Computed values

Co5W [P-62m], (10-10) surface plane, film 11.3 angstroms in thickness by GGA-PBEsol => workfunction 4.61 eV
NbTaTi3 [C2/m], (110) surface plane, film 12.8 angstroms in thickness by BEEF-vdW => workfunction 3.79 eV
PtRuTa2 [I4/mmm], (100) surface plane, film 4.0 angstroms in thickness by MS0 => workfunction 4.30 eV
BiTi2 [I4/mmm], (100) surface plane, film 8.1 angstroms in thickness by GGA-PBEsol (remark: doubtful: the cells may differ in a second way, such as a distortion that only some of them made, so their differences needn't come from the stated change) => workfunction 4.08 eV
Sc2NiAs, (010) film, about 9 Å thick (on the ordered crystal's own axes), with Au for the outermost Ni by r2SCAN meta-GGA => workfunction 4.01 eV
AlCuAg [P21/m], (010) surface plane, film 4.4 angstroms in thickness by optPBE-vdW => workfunction 4.75 eV
RuMo8 [I4/mmm], (110) surface plane, film 6.6 angstroms in thickness by GGA-PBEsol => workfunction 4.85 eV
LuFe2Si2 [I4/mmm], (100) surface, 5.8 Å film by GGA-PBEsol => workfunction 4.45 eV
Ru6WTi5, (001) slab, ~13 Å thick ({110} of the parent cubic lattice), outermost Ru replaced by Ir by optB88-vdW => workfunction 4.15 eV
GaAuZr [P63mc], (11-20) surface plane, film 8.7 angstroms in thickness by optPBE-vdW => workfunction 4.64 eV
Mo3BaTe3 [P63/m], (0001) surface plane, film 11.4 angstroms in thickness by rMS-RPBEl => workfunction 3.08 eV
Y2LaMg2 [Cmcm], (001) surface plane, film 5.5 angstroms in thickness by vdW-DF-C09 => workfunction 2.71 eV
Co2TiSi, (110) slab, around 8 angstroms thick, outermost cobalt swapped out for nickel by HSE06 hybrid DFT (remark: doubtful) => workfunction 4.51 eV
Mo2AsS2 [P21/m], (010) surface plane, film 4.7 angstroms in thickness by r2SCAN meta-GGA (remark: doubtful) => workfunction 4.42 eV
ZnCuAuHf [F-43m], (110) surface plane, film 4.5 angstroms in thickness by DFT-LDA => workfunction 4.51 eV
Rh6CoPt2 [C2/m], (100) surface, 5.4 Å film by GGA-PBEsol => workfunction 4.93 eV